PBEsol predicts that MoCo4Pt in F-43m (+3% biaxial strain in the (001) plane) has a calculated band gap Eg of 0.0 eV.
PBEsol gives Si3CGe2 in Imm2 (at 6 GPa) a calculated band gap Eg of 0.0 eV.
r2SCAN predicts that UFe3B2 in P6/mmm has a calculated band gap Eg of 0.0 eV.
HSE06+D3(BJ) gives Ga2P2Se3Te3 in P2/m a calculated band gap Eg of 0.0 eV.
HSE06 predicts that CoPt3 in P4/nmm (remark: doubtful: it relaxed to a cell whose proportions differ from the given one's by over 8%) has a calculated band gap Eg of 0.0 eV.
PBEsol predicts that Zr2Ti4GeAs2 in Amm2 (at 3 GPa) has a calculated band gap Eg of 0.0 eV.
HSE06@PBE gives KLaZrSnO6 in I-4 (-2% biaxial strain in the (110) plane) a calculated band gap Eg of 6.3 eV.
WC gives NbP2 (niobium diphosphide) in C2/m (+1% biaxial strain in the (001) plane) a calculated band gap Eg of 0.0 eV.
TM gives BeMgGe2P4 in I-4 a calculated band gap Eg of 1.3 eV.
r2SCAN gives WTi in Cmm2 (on the lattice of WMo) a calculated band gap Eg of 0.0 eV.
PBEsol gives Cd3ZnS4 in R-3m (remark: doubtful: the gap is so narrow that the bands may be crossed or inverted) a calculated band gap Eg of 0.0 eV.
TPSS gives D022 vanadium trialuminide in I4/mmm (+2% biaxial strain in the (110) plane) a calculated band gap Eg of 0.0 eV.